| Compound | Symmetry | Case | Functional | Remark | Result |
|---|---|---|---|---|---|
| monoclinic HfO2 | P21/c | Si on Hf's site next to W on Hf's site, net spin 1 μB at charge -1 and 2 μB at charge -2, in a metastable form at charge -1 | HISS | may be a broken-symmetry spin state | generalized coordinate change ΔQ, charge states -1/-2 3.63 amu^½ Å; peak atomic displacement for the -1/-2 charge-state pair 0.35 Å |
| 4H-CSi | P6₃mc | vacancy-Ga pair (v(Si)–Ga(Si)), h-site Si next to h-site Si, N↑ − N↓ equivalent to 1 μB with defect charge 0 and 2 μB with defect charge -1, not the ground-state form but a metastable one at charge -1 | HSE06 | the same atoms are lower as another defect; may be a broken-symmetry spin state; the spin is unsure; the pair isn't bound at some charges | generalized coordinate change ΔQ, charge states 0/-1 0.90 amu^½ Å; peak atomic displacement for the 0/-1 charge-state pair 0.16 Å |